HSE predicts that the (010) surface of In2GaAl3P3As3 (Cm) (12.1 Å film) has a theoretical band gap E$_g$ of 1.9 eV.